Computed values

orthorhombic ordered Sn0.25Si0.25Ge0.5 [Pmm2, No. 25], neutral Li_i, supercell size: 32 atoms, reference: pure elements by PBE (remark: doubtful: it includes the strain energy of another functional's geometry) -> E_f 0.06 eV
3R-gallium(II) selenide, neutral V_Ga (site 1 of 2), 28-atom supercell, Ga-rich conditions by PET-OMat-S+D3(BJ) (machine-learned potential) -> E_f 2.10 eV